formula, symmetry, case, theory, remark, result
free-standing (110) film of 8 cation layers cut from zinc blende (F-43m) AlN, -, "pristine surface, indexed using lattice parameters 4.4, 4.4 and 4.4 Å", LDA on r2SCAN+rVV10 geometries, not checked against measurements, specific surface energy (mean of both faces) 2.6 J/m^2; ΔE vs. bulk WZ (P63mc) 590.1 meV per cation; energy of the crystal that it was cut from relative to the bulk wurtzite (P63mc) phase 45.3 meV per cation; abs. face-to-face vacuum-level offset 0.00 eV
VAl3 (vanadium trialuminide), "I4/mmm, tetragonal", "(100) face, axes: 3.8 × 3.8 × 8.3 Å", rev-vdW-DF2, not checked against measurements, specific surface energy 2.0 J/m^2
a free-standing (100) film of 6 cation layers cut from monoclinic (P21/c) Hf0.5Zr0.5O2, -, "Hf and Zr in alternate planes, with 1 × (O replaced by 2 F) on each face per 27 Å² cell", HSE06 on r2SCAN+rVV10 geometries, not checked against measurements, "specific surface energy (mean of both faces, relative to the crystal and free HF and H2O at 0 K) 0.4 J/m^2; energy with respect to the bulk monoclinic (P21/c) phase and isolated HF and H2O molecules at 0 K 100.5 meV per cation; E(products) − E(reactants) per O replaced by 2 F when the clean slab reacts with HF and liberates H2O -2.334 eV; abs. face-to-face vacuum-level offset 0.13 eV; ionization potential change ΔI compared with the bare slab (bulk valence band top to vacuum level, both faces averaged) 1.29 eV"
"wurtzite ZnO (10-10) slab model (space group P63mc, 6 cation layers, no substrate)", -, "2×1 in-plane cell, uptake of 5 H2O per face per 34 Å²", one-shot HSE06 on r2SCAN+rVV10 orbitals and geometries, the same calculation in r2SCAN+rVV10 missed its lab check, "specific surface energy (mean of both faces, relative to the crystal and free H2O at 0 K) -0.9 J/m^2; total-energy change on adsorption per H2O added to the pristine slab (negative if stabilizing) -0.809 eV"
free-standing fluorite (Fm-3m) CeO2(111) slab with 5 cation layers, -, each surface carrying 3 added H2O per 51 Å², one-shot HSE06 on r2SCAN+rVV10 orbitals and geometries, the same calculation in r2SCAN+rVV10 missed its lab check, "specific surface energy (mean of both faces, relative to the crystal and free H2O at 0 K) 0.2 J/m^2; total-energy change on adsorption per H2O added to the pristine slab (negative if stabilizing) -0.595 eV"
"wurtzite GaN (10-10) slab model (space group P63mc, 6 cation layers, no substrate)", -, "2×1 in-plane cell, uptake of 2 H2O per face per 33 Å²", one-shot HSE06 on r2SCAN+rVV10 orbitals and geometries, the same calculation in r2SCAN+rVV10 missed its lab check, "specific surface energy (mean of both faces, relative to the crystal and free H2O at 0 K) -0.5 J/m^2; total-energy change on adsorption per H2O added to the pristine slab (negative if stabilizing) -2.339 eV"
free-standing (111) slab of monoclinic (P21/c) ZrO2 with 5 cation layers, -, each surface carrying 4 added H2O per 49 Å², r2SCAN+rVV10, this method missed its lab check, "specific surface energy (mean of both faces, relative to the crystal and free H2O at 0 K) -0.2 J/m^2; total-energy change on adsorption per H2O added to the pristine slab (negative if stabilizing) -1.332 eV"
free-standing (100)-cut membrane of rutile-structured SnO2 (P42/mnm) comprising 2 cationic layers, -, zero adsorbate coverage, one-shot HSE06 on r2SCAN+rVV10 orbitals and geometries, not checked against measurements, specific surface energy (mean of both faces) 1.3 J/m^2; total energy minus that of the bulk rutile (P42/mnm) phase 1262.9 meV per cation
free-standing (001) slab of tetragonal (P42/nmc) HfO2 with 4 cation layers, -, "pristine surface, indexed using lattice parameters 3.6, 3.6 and 5.2 Å", r2SCAN+rVV10, not checked against measurements; it may have no barrier to the lower form; only metastable, specific surface energy (mean of both faces) 1.8 J/m^2; E − E(bulk monoclinic P21/c) 823.0 meV per cation; relative energy (vs. this slab's lowest-energy structure found) 32 meV per cation; abs. face-to-face vacuum-level offset 0.00 eV
a free-standing (100) film of 6 cation layers cut from θ (C2/m) Al2O3, -, "indexed on a 11.8 × 2.9 × 5.6 Å cell, 2×1 cell, with 1 H2O taken up on each face per 33 Å² cell", PBEsol on r2SCAN+rVV10 geometries, the same calculation in r2SCAN+rVV10 missed its lab check, "specific surface energy (mean of both faces, relative to the crystal and free H2O at 0 K) 0.4 J/m^2; total-energy change on adsorption per H2O added to the pristine slab (negative if stabilizing) -0.691 eV"
Ir (iridium), "Fm-3m, cubic", "(501) face, vicinal to (100), no surface reconstruction", r2SCAN+rVV10 on rescaled PBEsol geometries, not checked against measurements, specific surface energy 3.7 J/m^2
Al3Sc, -, "(243) surface, L12 structure, unreconstructed, vicinal to (111), lowest-energy edge termination in PBEsol at midway chemical potentials, whose least coordinated atom is Sc with 6 neighbours, with 0.33 more Sc atoms per period than the crystal and its terraces would have", RPBE on rescaled PBEsol geometries, not checked against measurements, specific surface energy (chemical potentials midway between the pure elements' limits) 1.3 J/m^2
a free-standing (100) film of 6 cation layers cut from brookite (Pbca) TiO2, -, "indexed on a 9.2 × 5.4 × 5.1 Å cell, bare", r2SCAN on r2SCAN+rVV10 geometries, not checked against measurements, specific surface energy (mean of both faces) 1.2 J/m^2; abs. face-to-face vacuum-level offset 0.00 eV
Rh2Si, Pnma, "(012) surface, outer planes as cut: Si/Si/Rh/Rh at depths of 0.0/0.2/0.4/0.5 Å, axes: 5.5 × 3.9 × 7.4 Å", optB88-vdW//rev-vdW-DF2, not checked against measurements, specific surface energy (at mid-range chemical potentials) 2.1 J/m^2
Rh (rhodium), "Fm-3m, cubic", "(701) face, vicinal to (100), no surface reconstruction", r2SCAN+rVV10 on rescaled PBEsol geometries, "not checked against measurements; run without spin, though a magnetic state lies lower", specific surface energy 3.1 J/m^2
HfSi, Pnma, "(001) surface, outer planes as cut: Hf/Si/Si/Hf at depths of 0.0/0.1/1.2/1.3 Å, axes: 6.9 × 3.8 × 5.2 Å", r2SCAN+rVV10//rev-vdW-DF2, not checked against measurements, specific surface energy 2.2 J/m^2